Calculated properties

[binary-encounter-Bethe (BEB) theory on Hartree-Fock orbitals with an ωB97M-V threshold] gaseous BaS, name: barium monosulfide (remark: this method missed its lab check; too low, as an outer core shell is left out): maximum total EI cross section = 14.8 Å²
[binary-encounter-Bethe (BEB) theory on G0W0 levels//ωB97X-D3(BJ)] gaseous TaCl5(NMe3), name: pentachloro(trimethylamine)tantalum (remark: not checked against measurements): maximum total EI cross section = 33.2 Å², electron energy at the peak of the ionisation cross section = 70 eV
[binary-encounter-Bethe (BEB) theory on G0W0 levels//ωB97X-D3(BJ)] gaseous Zr(OH)3, name: trihydroxozirconium (remark: not checked against measurements): maximum total EI cross section = 11.6 Å², electron energy at the peak of the ionisation cross section = 82 eV
[binary-encounter-Bethe (BEB) theory on G0W0 levels//ωB97X-D3(BJ)] gaseous BH2Br, name: bromoborane (remark: this method missed its lab check): maximum total EI cross section = 6.92 Å²
[binary-encounter-Bethe (BEB) theory on G0W0 levels//ωB97X-D3(BJ)] gaseous LuMe3, name: trimethyllutetium (remark: not checked against measurements): maximum total EI cross section = 15.7 Å², electron energy at the peak of the ionisation cross section = 72 eV
[binary-encounter-Bethe (BEB) theory on Hartree-Fock orbitals with an ωB97M-V threshold] gaseous AsO, name: arsenic monoxide (remark: this method missed its lab check): maximum total EI cross section = 4.80 Å²
[binary-encounter-Bethe (BEB) theory on G0W0 levels//ωB97X-D3(BJ)] gaseous As(SH)3, name: tris(sulfanyl)arsine (remark: this method missed its lab check): maximum total EI cross section = 17.2 Å²
[binary-encounter-Bethe (BEB) theory on G0W0 levels//ωB97X-D3(BJ)] gaseous Ti(C5Me5), name: (pentamethylcyclopentadienyl)titanium (remark: not checked against measurements; a ground state's spin is unsure): maximum total EI cross section = 32.1 Å², electron energy at the peak of the ionisation cross section = 68 eV
[binary-encounter-Bethe (BEB) theory on G0W0 levels//ωB97X-D3(BJ)] gaseous Hf(OEt), name: ethoxohafnium (remark: not checked against measurements): maximum total EI cross section = 14.5 Å², electron energy at the peak of the ionisation cross section = 62 eV
[binary-encounter-Bethe (BEB) theory on G0W0 levels//ωB97X-D3(BJ)] gaseous ZrCp(NH2), name: amido(cyclopentadienyl)zirconium (remark: not checked against measurements): maximum total EI cross section = 21.9 Å², electron energy at the peak of the ionisation cross section = 66 eV
[binary-encounter-Bethe (BEB) theory on G0W0 levels//ωB97X-D3(BJ)] gaseous NCl2Br, name: bromodichloroamine (remark: this method missed its lab check): maximum total EI cross section = 12.7 Å²
[binary-encounter-Bethe (BEB) theory on G0W0 levels//ωB97X-D3(BJ)] gaseous NiCl2(OMe2), name: dichloro(dimethyl ether)nickel (remark: not checked against measurements): maximum total EI cross section = 17.0 Å², electron energy at the peak of the ionisation cross section = 84 eV
[binary-encounter-Bethe (BEB) theory on G0W0 levels//ωB97X-D3(BJ)] gaseous MgCp(SH), name: (cyclopentadienyl)(sulfanyl)magnesium (remark: this method missed its lab check): maximum total EI cross section = 18.9 Å²
[binary-encounter-Bethe (BEB) theory on G0W0 levels//ωB97X-D3(BJ)] gaseous BMe3(thf), name: trimethyl(tetrahydrofuran)boron (remark: this method missed its lab check): maximum total EI cross section = 24.9 Å²
[binary-encounter-Bethe (BEB) theory on G0W0 levels//ωB97X-D3(BJ)] gaseous Ca(O2CH)2, name: bis(formato)calcium (remark: this method missed its lab check): maximum total EI cross section = 12.7 Å²
[binary-encounter-Bethe (BEB) theory on G0W0 levels//ωB97X-D3(BJ)] gaseous AlBr3(PMe3), name: tribromo(trimethylphosphine)aluminium (remark: this method missed its lab check): maximum total EI cross section = 29.0 Å²
[binary-encounter-Bethe (BEB) theory on G0W0 levels//ωB97X-D3(BJ)] gaseous Y(OMe), name: methoxoyttrium (remark: not checked against measurements): maximum total EI cross section = 11.4 Å², electron energy at the peak of the ionisation cross section = 57 eV
[binary-encounter-Bethe (BEB) theory on G0W0 levels//ωB97X-D3(BJ)] gaseous SnCl4(OH2), name: aquatetrachlorotin (remark: this method missed its lab check): maximum total EI cross section = 19.2 Å²
[binary-encounter-Bethe (BEB) theory on G0W0 levels//ωB97X-D3(BJ)] gaseous SnMe3(SiH3), name: trimethyl(silyl)tin (remark: this method missed its lab check): maximum total EI cross section = 19.0 Å²
[binary-encounter-Bethe (BEB) theory on G0W0 levels//ωB97X-D3(BJ)] gaseous SnH2(NMe2)2, name: bis(dimethylamido)dihydridotin (remark: this method missed its lab check): maximum total EI cross section = 22.4 Å²
[binary-encounter-Bethe (BEB) theory on Hartree-Fock orbitals with an ωB97M-V threshold] gaseous BCl(NH2)2, name: diaminochloroborane (remark: this method missed its lab check): maximum total EI cross section = 9.81 Å²
[binary-encounter-Bethe (BEB) theory on Hartree-Fock orbitals with an ωB97M-V threshold] gaseous Si(NCO)4, name: tetrakis(isocyanato)silane (remark: this method missed its lab check): maximum total EI cross section = 17.4 Å²
[binary-encounter-Bethe (BEB) theory on G0W0 levels//ωB97X-D3(BJ)] gaseous YH(vinyl)2, name: hydridodivinylyttrium (remark: not checked against measurements): maximum total EI cross section = 16.3 Å², electron energy at the peak of the ionisation cross section = 66 eV
[binary-encounter-Bethe (BEB) theory on G0W0 levels//ωB97X-D3(BJ)] gaseous AlCl3, name: aluminium trichloride (remark: this method missed its lab check): maximum total EI cross section = 12.3 Å²
[binary-encounter-Bethe (BEB) theory on G0W0 levels//ωB97X-D3(BJ)] gaseous GaH3(py), name: trihydrido(pyridine)gallium (remark: this method missed its lab check): maximum total EI cross section = 17.3 Å²
[binary-encounter-Bethe (BEB) theory on Hartree-Fock orbitals with an ωB97M-V threshold] gaseous SiH3(NsBu2), name: (di-sec-butylamino)silane (DSBAS) (remark: this method missed its lab check): maximum total EI cross section = 27.0 Å²
[binary-encounter-Bethe (BEB) theory on G0W0 levels//ωB97X-D3(BJ)] gaseous Hf(EtCp)(NMe2)3, name: tris(dimethylamido)(ethylcyclopentadienyl)hafnium (remark: not checked against measurements): maximum total EI cross section = 50.3 Å², electron energy at the peak of the ionisation cross section = 71 eV
[binary-encounter-Bethe (BEB) theory on G0W0 levels//ωB97X-D3(BJ)] gaseous Se(NH2)(OtBu), name: amido(tert-butoxo)selenium (remark: this method missed its lab check): maximum total EI cross section = 20.4 Å²
[binary-encounter-Bethe (BEB) theory on G0W0 levels//ωB97X-D3(BJ)] gaseous AlH2(CF3), name: dihydrido(trifluoromethyl)aluminium (remark: this method missed its lab check): maximum total EI cross section = 8.54 Å²
[binary-encounter-Bethe (BEB) theory on G0W0 levels//ωB97X-D3(BJ)] gaseous AlHCl, name: chlorohydridoaluminium (remark: this method missed its lab check): maximum total EI cross section = 7.41 Å²
[binary-encounter-Bethe (BEB) theory on G0W0 levels//ωB97X-D3(BJ)] gaseous SnCl4(NCMe), name: (acetonitrile)tetrachlorotin (remark: this method missed its lab check): maximum total EI cross section = 23.7 Å²
[binary-encounter-Bethe (BEB) theory on Hartree-Fock orbitals with an ωB97M-V threshold] gaseous MnCp(CO)2(OH2), name: aquadicarbonyl(cyclopentadienyl)manganese (remark: not checked against measurements): maximum total EI cross section = 21.8 Å², electron energy at the peak of the ionisation cross section = 88 eV